orthorhombic Pb3GeS3Se (Pmmm) was studied in PBEsol, where its G_Hill equals 34.03 GPa, its Young's modulus (Voigt–Reuss–Hill average) equals 85.93 GPa, its VRH Poisson's ratio equals 0.263, its polycrystalline longitudinal sound velocity equals 3.811 km/s, its transverse elastic wave velocity in the polycrystal equals 2.162 km/s and its elastic Debye temperature θD equals 245.5 K. Within SevenNet-0 (machine-learned potential), monoclinic CdPbSSe (C2/m) is found to have a G_Hill of 18.93 GPa, a Young's modulus (Voigt–Reuss–Hill average) of 50.11 GPa, a VRH Poisson's ratio of 0.324, a polycrystalline longitudinal sound velocity of 3.212 km/s, a transverse elastic wave velocity in the polycrystal of 1.639 km/s and an elastic Debye temperature θD of 186.1 K. orthorhombic Mo4Ti3Ta (Pmmm) was studied in PET-OMat-S (machine-learned potential), where its G_Hill equals 14.96 GPa, its Young's modulus (Voigt–Reuss–Hill average) equals 43.65 GPa, its VRH Poisson's ratio equals 0.459, its polycrystalline longitudinal sound velocity equals 4.661 km/s, its transverse elastic wave velocity in the polycrystal equals 1.279 km/s and its elastic Debye temperature θD equals 172.1 K. MgCd2WO6 (R3) was studied in PET-OMat-S (machine-learned potential), where its G_Hill equals 58.33 GPa, its Young's modulus (Voigt–Reuss–Hill average) equals 151.3 GPa, its second-order elastic constant C11 equals 237.7 GPa, its second-order elastic constant C12 equals 110.3 GPa, its second-order elastic constant C13 equals 81.12 GPa and its second-order elastic constant C33 equals 145.3 GPa.